{"compound": "Mg₂NiGa₆", "space_group": "C2/m, No. 12", "method": "r2SCAN", "Vzz at the Mg nucleus [×10²¹ V/m²]": 0.90, "asymmetry parameter of the electric field gradient at Mg": 0.18, "magnitude of CQ(Mg) [MHz]": 4.35, "maximum magnesium nuclear quadrupole resonance (NQR) frequency [MHz]": 1.29}
{"compound": "BaIr₂Sn₂", "space_group": "P4/nmm, No. 129", "method": "r2SCAN", "atomic volume [Å³ per atom]": 23.3}
{"compound": "Sc₄Ru₂PtSn", "space_group": "R-3m, No. 166", "method": "r2SCAN", "ρλ figure of merit along the worst transport axis [×10⁻¹⁶ Ω m²]": 19.7}
{"compound": "K₂EuIrO₆", "space_group": "Fm-3m, No. 225", "method": "r2SCAN", "atomic volume [Å³ per atom]": 14.4}